Computed values

Mn4GeTe5 (R-3m) by PBEsol (remark: not the ground state) => bulk modulus B_0 43 GPa